Calculated properties

Sb2S (P4/nmm)
functional: rVV10
remark: without LO-TO splitting
highest-frequency Γ mode without LO–TO splitting: 195 cm⁻¹

InNi2Y2 (Immm)
functional: r2SCAN
mass density: 6.827 g/cm3
average nearest-neighbor distance: 2.649 Å
a-axis lattice constant: 4.325 Å
b-axis length: 5.628 Å
c lattice constant: 8.193 Å
average nearest-neighbor distance at the 10-coordinate Ni site: 2.882 Å

MgAg2GeSe2Te2 (C2)
functional: r2SCAN
lowest optical-branch frequency at the BZ center (negative for an imaginary mode): 33.86 cm⁻¹

AlMo4SiN2 (P-6m2)
functional: rev-vdW-DF2
remark: doubtful: it includes the strain energy of another functional's geometry
E_form: -0.3 eV atom⁻¹

ScLaSi (P4/nmm)
functional: r2SCAN
volume: 25 Å³/atom

SnCuSb (P3m1)
functional: SevenNet-l3i5 (machine-learned potential)
remark: doubtful: it relaxed to a cell whose proportions differ from the given one's by over 8%
c11: 45.95 GPa
c12: 31.95 GPa
c13: 22.74 GPa
c33: 48.71 GPa
c44: -4.01 GPa

MoSSe (Pnma)
functional: LDA
DOS near E_F (about ±0.4 eV): 0.407 states/eV per atom

Zn4KP2As (P4/mmm), on the lattice of RbZn4P2As
functional: HSE06
lowest optical-branch frequency at the BZ center (negative for an imaginary mode): 42.59 cm⁻¹